DFT results

Q: What does r2SCAN meta-GGA give for NbCu2 in Immm, orthorhombic?
A: The density of states within about 0.2 eV of the Fermi energy is 0.424 states/eV per atom and the average v_F is 4.410 10⁵ m/s.